Simulation summary

A substitutional Al impurity at the Co site (Al_Co) in Li2CoGeS4 in Pc, monoclinic (on 1 of 4 sublattice sites) was studied in GGA-PBEsol, where its net spin moment of the cell equals 8 μB and its largest spin moment on one atom equals 2.011 μB.

Within GGA-PBEsol, C substituting for N (next to 3 Mo and 3 V) in TiVMo2N4 in P-6m2 (1 in 16) is found to have a substitution energy of 1.56 eV.

A neutral O-site vacancy (V_O) (site 2 of 4) in AgNiSO4F in P-1, triclinic (32 atoms/cell) was studied in r²SCAN, where its computed gap between filled and empty levels equals 1.806 eV.

F substituting for O (site 3 of 3) in CuTiO3 in P-1 (1 in 18) was studied in GGA-PBEsol (remark: doubtful), where its net spin moment of the cell equals 0.220 μB and its largest spin moment on one atom equals 0.490 μB.

A substitutional Ir impurity at the Ga site (Ir_Ga) in FeCo2Ga in Fm-3m, cubic (on 1 of 8 sublattice sites) was studied in optPBE-vdW (remark: doubtful: it includes the strain energy of another functional's geometry), where its substitution energy equals 1.42 eV.

A freestanding sheet of uranium difluoride dioxide in R-3m, rhombohedral (number of layers: 1) was studied in SOGGA (remark: doubtful), where its mean electron mass equals 8.20 electron masses.

A substitutional In impurity at the Nb site (In_Nb) (site 1 of 2) in NbRh in Pmma, orthorhombic (on 1 of 12 sublattice sites) was studied in r²SCAN+rVV10 (remark: doubtful: it includes the strain energy of another functional's geometry), where its substitution energy equals 0.30 eV.

the AuGeP2(110) surface in I-42d, tetragonal (9.8 Å thick) was studied in r²SCAN+SOC, where its work function equals 5.18 eV.

A neutral native Pd interstitial (Pd_i) in Pd3Sb2 in Ibam, orthorhombic (30 atoms/cell) was studied in HSEsol, where its density of states within about 0.4 eV of the Fermi level equals 0.320 states/eV per atom.

ZnCdHg8S4Se6 in C222, orthorhombic was studied in DFT-LDA (remark: doubtful: it includes the strain energy of another functional's geometry), where its energy of formation equals -0.35 eV per atom.

Within GGA-PBEsol, the TaNbWMo(110) surface in P4mm, tetragonal (9.0 Å thick) is found to have a surface energy of 2.98 J/m².

CrNi3S4 in P-43m was studied in GGA-PBEsol, where its density of states within about 0.4 eV of the Fermi level equals 0.793 states/eV per atom, its spin polarisation near the Fermi level equals -4.66 % and its largest spin moment on one atom equals 0.118 μB.

Within r²SCAN+SOC, a neutral Ir-on-Zn antisite defect (Ir_Zn) in Ir2ZnGa in P4/mmm, tetragonal (32-site supercell, all Δμ = 0 relative to the elemental phases) (remark: doubtful) is found to have a defect formation energy of 1.92 eV.

CaYIrZn in C2, monoclinic was studied in HSE, where its density of states within about 0.4 eV of the Fermi level equals 0.505 states/eV per atom.

Within r²SCAN, a substitutional Sc impurity at the Hf site (Sc_Hf) in HfNiCuIn in P-3m1, trigonal (on 1 of 8 sublattice sites) is found to have a substitution energy of -0.32 eV.

the MgCdZn3Te5(010) surface in Imm2, orthorhombic (8.8 Å thick) was studied in GGA-PBEsol, where its electron affinity equals 3.53 eV.

the MgZn2F6(10-10) surface in P-31m, trigonal (17.7 Å thick) was studied in HSEsol, where its ionization potential equals 9.29 eV.

Within optB88-vdW, the Ag4ZnIn2(100) surface in C2/m, monoclinic (5.8 Å thick) is found to have a work function of 4.32 eV.

A substitutional Ni impurity at the Rh site (Ni_Rh) in YRhAl4Ge2 in R-3m, rhombohedral (on 1 of 4 sublattice sites) was studied in HSE12s, where its density of states within about 0.4 eV of the Fermi level equals 0.210 states/eV per atom.

ZrTiMo2Si4 in Pmm2, orthorhombic was studied in optB88-vdW, where its density of states within about 0.4 eV of the Fermi level equals 0.728 states/eV per atom.

Within HSE06+D3, vanadium trichloride in P-31m, trigonal is found to have a lattice constant a of 6.055 Å, a lattice constant c of 5.967 Å, a density of 2.757 g/cm³, a mean distance to the nearest neighbour of 2.380 Å and a mean spacing of the layers of 5.967 Å. Experiment gives VCl3 (R-3) a density of 2.82 g/cm³ (293 K, pyknometry).

Within PET-OMat-S (machine-learned potential), ZrMnGe2 in P4/nmm, tetragonal is found to have an energy of formation of -0.51 eV per atom.

Within r²SCAN+rVV10, Zr3Ni4Ge2Si2 in Immm, orthorhombic is found to have a computed band gap of 0.00 eV.

Within PET-OMat-S (machine-learned potential), a neutral Mg-on-Se antisite defect (Mg_Se) (site 2 of 2) in MgZn5Se2Te4 in P3m1, trigonal (36-site supercell, all Δμ = 0 relative to the elemental phases) is found to have a defect formation energy of 3.58 eV.